DFT results

* LaCu3Ni4O12 [Im-3, no. 204]: HSE06 sizes of the largest moments within atomic spheres (Ni) 1.17 μB, sizes of the largest moments within atomic spheres (Cu) 0.11 μB